{"compound": "hexagonal MnLa4OS6", "space_group": "#186", "system": "N substitutional on O (NO), substituted fraction x = 1/4", "method": "r2SCAN", "remark": "not the ground state", "a-axis length [angstrom]": 9.542, "unit-cell edge length c [angstrom]": 6.832, "⟨d_NN⟩ (dopant site, 4-fold coordination) [angstrom]": 2.336, "change in average atomic volume [%]": 0.177}
{"compound": "SiSe2", "space_group": "P21/c", "system": "Sb substituting for Se (site 2 of 4), 1 in 16", "method": "HISS", "calculated E_LUMO − E_HOMO [eV]": 1.540, "total spin moment per cell [Bohr magnetons]": 1, "highest spin magnetic moment among all atomic sites [Bohr magnetons]": 0.349}
{"compound": "ZrS2", "space_group": "R-3m", "method": "SevenNet-l3i5+D3(BJ) (machine-learned potential)", "V/N [Å3/atom]": 22.4}
{"compound": "trigonal TiZrHf2S8", "space_group": "#156", "system": "neutral missing S atom (VS) (site 6 of 8), 36-atom cell, chemical potentials of the pure elements", "method": "SCAN+rVV10", "remark": "doubtful: it includes the strain energy of another functional's geometry", "formation enthalpy [eV]": 1.90}
{"compound": "orthorhombic AuPd4", "space_group": "#71", "system": "neutral missing Pd atom (VPd) (next to 1 Au and 11 Pd), 35-atom simulation cell, Pd-rich chemical potentials", "method": "SevenNet-0 (machine-learned potential)", "formation enthalpy [eV]": 1.08}
{"compound": "orthorhombic MnLiO4", "space_group": "#63", "system": "neutral missing Mn atom (VMn), supercell of 48 atoms", "method": "HISS", "calculated maximum bandgap in the neighbourhood of the Fermi energy [eV]": 1.077, "calculated E_LUMO − E_HOMO [eV]": 0.657, "total spin moment per cell [Bohr magnetons]": 5, "highest spin magnetic moment among all atomic sites [Bohr magnetons]": 0.811}
{"compound": "Rh4Zn2SnSi", "space_group": "P4/mmm", "system": "Bi substituting for Sn, 1 in 4", "method": "HSE06", "substitution energy E_sub [eV]": 1.57}
{"compound": "tetragonal Ni6TaCa", "space_group": "#123", "method": "N12", "calculated bandgap energy [eV]": 0.00}
{"compound": "TaAlN2", "space_group": "P3m1", "method": "r2SCAN", "enthalpy of formation [eV atom⁻¹]": -1.04}
{"compound": "Y3PdZn3Si2", "space_group": "P-62m", "system": "(10-10) surface, 5.9 Å film", "method": "r2SCAN", "N(E) within ~0.2 eV of E_F [states/eV per atom]": 0.528}
{"compound": "tetragonal Cu2Au", "space_group": "#139", "method": "HSE06", "calculated bandgap energy [eV]": 0.00}
{"compound": "tetragonal Ni9TaSb2", "space_group": "#123", "system": "Nb substitutional on Ta (NbTa), substituted fraction x = 1/4", "method": "SOGGA", "N(E) within ~0.4 eV of E_F [states/eV per atom]": 0.664}